YCu4 [I4/mmm], (001) surface, 6.7 Å film by DFT (LDA) => WF 3.53 eV
Co-Cu compound CoCu [R$\bar{3}$m], (10$\bar{1}$1)-oriented surface, 6.4 Å thick layer by HISS => WF 4.45 eV
CaNiAsN [P4/nmm], (100)-oriented surface, 7.3 Å thick layer by hybrid DFT (HSE06) => WF 3.04 eV
orthorhombic SrNbO$_{3}$, (001)-oriented surface, 8.5 Å thick layer by DFT (r2SCAN) => WF 2.77 eV
scandium nickel aluminum silicide Sc$_{3}$NiAl$_{3}$Si$_{2}$ [P$\bar{6}$2m], (10$\bar{1}$0)-oriented surface, 22.7 Å thick layer by vdW-DF2 => WF 3.71 eV
cobalt nickel silicide CoNiSi$_{2}$ [P2$_{1}$], (001)-oriented surface, 4.4 Å thick layer by vdW-DF2 => WF 4.74 eV
BaIr [P63/mmc], (11-20) surface, 10.5 Å film by DFT (r2SCAN) => WF 2.39 eV
Zr4CoPd [P4/mcc], (101) surface, 8.2 Å film by DFT-PBEsol => WF 3.63 eV
Au-Cu compound Au$_{3}$Cu [R$\bar{3}$m], (11$\bar{2}$0)-oriented surface, 5.7 Å thick layer by DFT-PBEsol => WF 4.95 eV
zirconium manganese germanide ZrMnGe [Pnma], (010)-oriented surface, 7.4 Å thick layer by vdW-DF-C09 => WF 3.72 eV
Hf-Pd-Au compound HfPd$_{2}$Au [P4/mmm], (110)-oriented surface, 7.3 Å thick layer by hybrid DFT (HSE06) (remark: doubtful) => WF 4.54 eV
Y4IrAg3 [P4/mmm], (110) surface, 9.9 Å film by DFT (r2SCAN) => WF 3.31 eV
Te2As2Se, neutral As-on-Se antisite in a sheet, 60-atom cell by DFT (r2SCAN) => WF 5.05 eV
Sc-Mo-Mn compound Sc$_{2}$MoMn [P4mm], (110)-oriented surface, 8.5 Å thick layer by r2SCAN+rVV10 => WF 3.63 eV
Pd-Cu compound Pd$_{7}$Cu$_{5}$, (100)-oriented film, film thickness ca. 7 Å, Miller–Bravais indices {10-10} in the underlying hexagonal lattice by DFT (r2SCAN) => WF 4.98 eV
TaSnS4 [C2/m], sheet, 2 layers by r2SCAN+D3(BJ) (remark: doubtful) => WF 5.74 eV
Mg-Pd compound Mg$_{2}$Pd [I4/mcm], (100)-oriented surface, 12.6 Å thick layer by DFT (r2SCAN) => WF 3.40 eV
SrPdP [P-6m2], (11-20) surface, 6.1 Å film by DFT-PBEsol => WF 3.42 eV
Sc-Ti-Ir compound ScTiIr [P$\bar{6}$2m], (10$\bar{1}$0)-oriented surface, 9.4 Å thick layer by DFT (LDA) => WF 2.96 eV
Sc4TiO4Se4 [C2/m], (100) surface, 6.6 Å film by hybrid DFT (HSE06) => WF 3.74 eV
Ta-Ru compound Ta$_{5}$Ru [C2/m], (100)-oriented surface, 9.7 Å thick layer by SCAN+rVV10 => WF 4.14 eV
hafnium titanium carbide Hf$_{3}$Ti$_{2}$C$_{5}$ [Immm], (010)-oriented surface, 6.8 Å thick layer by DFT-PBEsol => WF 4.14 eV
Sc$_{3}$SiSe [P2$_{1}$/m], (100)-oriented surface, 14.9 Å thick layer by mBEEF => WF 3.11 eV
Hf$_{4}$C$_{2}$SbAs [P$\bar{6}$m2], (11$\bar{2}$0)-oriented surface, 8.4 Å thick layer by hybrid DFT (HSE06) => WF 3.88 eV
Sr-Au-Cu compound SrAu$_{2}$Cu [R$\bar{3}$m], (10$\bar{1}$0)-oriented surface, 10.2 Å thick layer by DFT-PBEsol => WF 3.66 eV
Ba4Sr4Ca5 [I4/m], (101) surface, 16.5 Å film by r2SCAN+D3(BJ)-ATM => WF 2.56 eV
Ag5Se [P-62m], (10-10) surface, 8.7 Å film by AM05 (remark: doubtful) => WF 4.17 eV
MgTiAuAg [F-43m], (110) surface, 11.4 Å film by GAM => WF 3.90 eV
barium gallium selenide Ba$_{2}$GaSe [Cmcm], (001)-oriented surface, 9.0 Å thick layer by vdW-DF-C09 => WF 1.49 eV
Ta2WMn [Fm-3m], (110) surface, 8.8 Å film by DFT-PBEsol => WF 4.80 eV
Y3CuO [Cmcm], (100) surface, 5.3 Å film by r2SCAN+D3(BJ)-ATM => WF 2.83 eV
Rh3CuGa4 [I4/mmm], (100) surface, 4.0 Å film by hybrid DFT (HSE06) => WF 4.64 eV